BaTiO3 (C2/c), (110) surface, 15.1 Å film by HSE06 hybrid DFT => average nearest-neighbor distance 1.944 angstrom, z_max − z_min of the slab's atomic positions 14.76 angstrom, shortest interatomic contact 1.711 angstrom
NbTaSi(110) (Fmmm), 6.6 Å film by r2SCAN meta-GGA => average nearest-neighbor distance 2.607 angstrom, z_max − z_min of the slab's atomic positions 4.886 angstrom, shortest interatomic contact 2.572 angstrom
La3Ru2Cu4 (C2/m), (110) surface, 7.8 Å film by r2SCAN meta-GGA => average nearest-neighbor distance 2.427 angstrom, z_max − z_min of the slab's atomic positions 6.493 angstrom, shortest interatomic contact 2.268 angstrom
PtRhW(110) (I4mm), 3.9 Å film by r2SCAN meta-GGA => average nearest-neighbor distance 2.545 angstrom, z_max − z_min of the slab's atomic positions 1.908 angstrom, shortest interatomic contact 2.507 angstrom
Y3PBi2(10-10) (P-3m1), 10.9 Å film by DFT (PBEsol) => average nearest-neighbor distance 2.877 angstrom, z_max − z_min of the slab's atomic positions 10.26 angstrom, shortest interatomic contact 2.621 angstrom
Ti2ZrHfN4(11-20) (R-3m), 4.7 Å film by r2SCAN meta-GGA => average nearest-neighbor distance 2.090 angstrom, z_max − z_min of the slab's atomic positions 3.051 angstrom, shortest interatomic contact 2.045 angstrom
W2SrBaO8(100) (I-4m2), 7.8 Å film by HSE06 hybrid DFT => average nearest-neighbor distance 1.901 angstrom, z_max − z_min of the slab's atomic positions 6.706 angstrom, shortest interatomic contact 1.738 angstrom
Pt2SSe2Te (P21), sheet, 3 layers by r2SCAN+rVV10 => average nearest-neighbor distance 2.380 angstrom, thickness d from the bottommost to the topmost atom 10.53 angstrom, mean interlayer d-spacing 4.336 angstrom